Simulation summary

TlAlW₂O₈ (P-3m1), window: 120 400
functional: r2SCAN
wavenumber of the most intense infrared band in the 120–400 cm⁻¹ region: 345 cm⁻¹
integrated intensity of the strongest infrared band in the 120–400 cm⁻¹ region: 1073 km/mol per formula unit
total IR intensity per unit volume between 120 and 400 cm⁻¹: 5.98 km/mol per Å³
intensity of the strongest IR band in the 120–400 cm⁻¹ region relative to the total IR intensity at all frequencies: 13 %
frequency of the highest optical mode at q = 0 neglecting LO–TO splitting: 1046 cm⁻¹

LaCu2 (P6/mmm)
functional: anisotropic Eliashberg theory in PBEsol
superconducting transition temperature from anisotropic Eliashberg theory: 0.2 K

Pb₂ThSi₂O₈ (R-3m)
functional: r2SCAN+rVV10
crystal density: 8.06 g/cc
E_hull (compound itself excluded from the hull): 67 meV/atom
E_coh: 6.22 eV per atom

CaCuSi (P-6m2)
functional: r2SCAN
net magnetization: 0.00 μ_B/atom

PbSnS2 (Pmc21)
functional: HSE06 with spin-orbit coupling
HSE06 band gap reduction due to spin-orbit coupling: 0.15 eV

SrY3Te4 (Pm-3m)
functional: r2SCAN
cell volume per atom: 30.8 A^3/atom

YPd₂Be₂ (P4/mmm)
functional: r2SCAN
crystal density: 7.03 g/cc
E_coh: 4.57 eV per atom
density of states at the Fermi energy: 0.433 per eV per atom

rock-salt ZrS (Fm-3m)
functional: r2SCAN
crystal density: 5.75 g/cc
density of states at the Fermi energy: 0.663 per eV per atom

InSCl (Pmmn)
functional: r2SCAN
calculated Eg: 2.14 eV

AgAu₃O₆ (Pc)
functional: HSE06
calculated Eg: 1.85 eV

Tl₂HfSe₃ (P2₁/m)
functional: r2SCAN+rVV10
bulk modulus B: 35 GPa
modulus of elasticity in shear: 18 GPa
elastic modulus: 46 GPa

TmIrSn (P-62m)
functional: r2SCAN
remark: 4f moments left out
net magnetization: 0.00 μ_B/atom

PuB₆ (Pm-3m)
functional: r2SCAN
width of the hyperbolic energy window: 0.00 eV
chroma in the L*a*b* color space: 5
CIE L*: 63
CIE a*: 4
b* color value (+ yellow, − blue): 3
lowest of the three principal plasma energies: 0.93 eV

Cd₄PI₅ (Pmm2)
functional: r2SCAN+rVV10
crystal density: 5.03 g/cc
E_hull (compound itself excluded from the hull): 19 meV/atom
E_coh: 2.17 eV per atom

alpha-V₂O₅ (Pmmn)
functional: r2SCAN
static dielectric constant ε0: 16.6
measured: static permittivity = 13.8

K₅Sn₂Bi₂H₃ (P3m1)
functional: r2SCAN with spin-orbit coupling
r2SCAN spin splitting at the valence band maximum: 0.000 meV
r2SCAN Rashba coefficient αR at the valence band maximum: 0.03 eV Å
spin splitting at the bottom of the conduction band with the r2SCAN meta-GGA: 11 meV
r²SCAN conduction-band-edge Rashba constant: 1.41 eV Å
uniaxial spin fraction at the CB edge (r2SCAN): 50 %